At the ωB97M-V//r2SCAN+rVV10 level, (2,4-dimethylpentadienyl)(ethylcyclopentadienyl)ruthenium adsorbed on α-cristobalite SiO2(101) with 4.9 single silanols per nm² (molecular adsorption, coverage 0.61 nm⁻²) (remark: the same calculation in r2SCAN+rVV10 missed its lab check) shows an adsorption energy (negative if bound) of -1.10 eV.

At the r2SCAN+rVV10//rev-vdW-DF2 level, atomic I adsorbed on Si-terminated CoSi2(111) precovered with 16.1 Si per nm² (supercell area of 1.12 nm²) (remark: the same calculation in rev-vdW-DF2 missed its lab check on clean surfaces) shows an adsorption energy E_ads (negative = bound) of -2.65 eV and a weakening of adsorption relative to the clean surface (positive if weaker) of -0.01 eV.

At the RPA+rSE@PBEsol//r2SCAN+rVV10 level, ZrCl₄ on Si(100)-(2×1) with each dimer atom capped by a single Cl (molecular adsorption, coverage 0.85 nm⁻²) (remark: not checked against measurements) shows an adsorption energy (negative if bound) of -0.35 eV.

At the RPBE//rev-vdW-DF2 level, Al(CH3CH(CH2)CH3)3 adsorbed on Al-terminated θ-CuAl2(001) precovered with 1.6 CH3CH(CH2)CH3 per nm² (1.83 nm² cell) (remark: the same calculation in rev-vdW-DF2 missed its lab check on clean surfaces; the layer rearranges into a lower form than its reference; an adsorbed state may be short-lived; it may split as it lands) shows an adsorption energy E_ads (negative = bound) of 0.57 eV.